compound; symmetry; case; functional; elastic Debye temperature [K]
Mg6Te5Se; C2/m; -; r2SCAN meta-GGA; 307.5
RhRu4Ni3; P2/m; -; r2SCAN meta-GGA; 509.0
ZrZnPbAl; Pmmm; -; DFT (PBEsol); 256.3
NbMn2Ga; Fm-3m; with the lattice vectors of MoMn2Ga; DFT (PBEsol); 508.6
InAl3BAs5; Cm; -; MACE-MPA-0 (machine-learned potential); 318.2
ordered Si0.5Ge0.3Sn0.2; Cm; -; GFN1-xTB (tight binding); 336.5
KHfTe2; R3m; -; DFT (PBEsol); 191.8
Ba2BiI; R-3m; -; r2SCAN meta-GGA; 137.3
VCoCd2; P4/mmm; -; MACE-MPA-0 (machine-learned potential); 297.0
Nb2Co2Al; Immm; -; HSE06 hybrid DFT; 319.9
RbAlAsH; P6_3mc; -; DFT (PBEsol); 302.9
Ni3Te4; R-3m; -; DFT (PBEsol); 208.2